Computed values

formula	case	functional	remark	result
pair of neutral Mo and Ag atoms in vacuum	lowest electronic state found, head-on collision, by centre-of-mass energy	scalar-relativistic LDA	not checked against measurements	r_min at 1 eV 1.959 Å; r_min at 3 eV 1.855 Å; r_min at 10 eV 1.659 Å; r_min at 30 eV 1.426 Å; r_min at 100 eV 1.153 Å; r_min at 300 eV 0.919 Å
pair of neutral N and W atoms in vacuum	lowest electronic state found, head-on collision, by centre-of-mass energy	scalar-relativistic r2SCAN	not checked against measurements; lacks spin-orbit coupling, which matters here	r_min at 1 eV 1.302 Å; r_min at 3 eV 1.267 Å; r_min at 10 eV 1.182 Å; r_min at 30 eV 1.045 Å; r_min at 100 eV 0.850 Å
pair of neutral Y and Au atoms in vacuum	lowest electronic state found, head-on collision, by centre-of-mass energy	scalar-relativistic MP2	not checked against measurements	r_min at 1 eV 1.932 Å; r_min at 3 eV 1.855 Å; r_min at 10 eV 1.685 Å; r_min at 30 eV 1.465 Å; r_min at 100 eV 1.199 Å
pair of neutral Be and B atoms in vacuum	lowest electronic state found, head-on collision, by centre-of-mass energy	scalar-relativistic CCSD(T)	not checked against measurements	r_min at 1000 eV 0.1447 Å; r_min at 3000 eV 0.0666 Å
an isolated pair of neutral H and Hf atoms	lowest electronic state found, head-on collision, by centre-of-mass energy	scalar-relativistic MP2	not checked against measurements; lacks spin-orbit coupling, which matters here	r_min at 1 eV 1.242 Å; r_min at 3 eV 1.148 Å; r_min at 10 eV 0.968 Å; r_min at 30 eV 0.760 Å; r_min at 100 eV 0.538 Å
pair of neutral C and Sb atoms in vacuum	lowest electronic state found, head-on collision, by centre-of-mass energy	scalar-relativistic LDA	not checked against measurements	r_min at 1000 eV 0.4287 Å; r_min at 3000 eV 0.2726 Å
pair of neutral Ag and Ba atoms in vacuum	lowest electronic state found, head-on collision, by centre-of-mass energy	scalar-relativistic r2SCAN	not checked against measurements	r_min at 1 eV 2.162 Å; r_min at 3 eV 2.017 Å; r_min at 10 eV 1.771 Å; r_min at 30 eV 1.513 Å; r_min at 100 eV 1.229 Å; r_min at 300 eV 0.987 Å
pair of neutral Ge and Ba atoms in vacuum	lowest electronic state found, head-on collision, by centre-of-mass energy	scalar-relativistic MP2	not checked against measurements	r_min at 1 eV 2.163 Å; r_min at 3 eV 2.004 Å; r_min at 10 eV 1.758 Å; r_min at 30 eV 1.492 Å; r_min at 100 eV 1.181 Å; r_min at 300 eV 0.913 Å
pair of neutral He and Hf atoms in vacuum	lowest electronic state found, head-on collision, by centre-of-mass energy	scalar-relativistic r2SCAN	not checked against measurements	r_min at 300 eV 0.4674 Å; r_min at 1000 eV 0.295 Å; r_min at 3000 eV 0.1817 Å
pair of neutral As and Re atoms in vacuum	lowest electronic state found, head-on collision, by centre-of-mass energy	scalar-relativistic PBE0	not checked against measurements; lacks spin-orbit coupling, which matters here	r_min at 1 eV 1.794 Å; r_min at 3 eV 1.726 Å; r_min at 10 eV 1.590 Å; r_min at 30 eV 1.402 Å; r_min at 100 eV 1.140 Å; r_min at 300 eV 0.902 Å
an isolated pair of neutral Ga and Rb atoms	lowest electronic state found, head-on collision, by centre-of-mass energy	scalar-relativistic CCSD(T)	not checked against measurements	r_min at 1 eV 2.379 Å; r_min at 3 eV 2.087 Å; r_min at 10 eV 1.717 Å; r_min at 30 eV 1.395 Å; r_min at 100 eV 1.075 Å; r_min at 300 eV 0.823 Å
pair of neutral O and Xe atoms in vacuum	lowest electronic state found, head-on collision, by centre-of-mass energy	scalar-relativistic ωB97M-V	not checked against measurements	r_min at 1000 eV 0.4761 Å; r_min at 3000 eV 0.3093 Å
pair of neutral Sb and Tl atoms in vacuum	lowest electronic state found, head-on collision, by centre-of-mass energy	scalar-relativistic Hartree-Fock	not checked against measurements	r_min at 300 eV 1.044 Å; r_min at 1000 eV 0.779 Å; r_min at 3000 eV 0.572 Å
pair of neutral Li and Hg atoms in vacuum	lowest electronic state found, head-on collision, by centre-of-mass energy	scalar-relativistic MP2	not checked against measurements	r_min at 1 eV 2.039 Å; r_min at 3 eV 1.733 Å; r_min at 10 eV 1.373 Å; r_min at 30 eV 1.073 Å; r_min at 100 eV 0.785 Å; r_min at 300 eV 0.555 Å
an isolated pair of neutral Na and Ir atoms	lowest electronic state found, head-on collision, by centre-of-mass energy	scalar-relativistic Hartree-Fock	not checked against measurements; lacks spin-orbit coupling, which matters here	r_min at 1 eV 2.102 Å; r_min at 3 eV 1.869 Å; r_min at 10 eV 1.560 Å; r_min at 30 eV 1.275 Å; r_min at 100 eV 1.002 Å
pair of neutral N and Sc atoms in vacuum	lowest electronic state found, head-on collision, by centre-of-mass energy	scalar-relativistic CCSD(T)	not checked against measurements; less sure, as one determinant describes the pair poorly	r_min at 30 eV 0.931 Å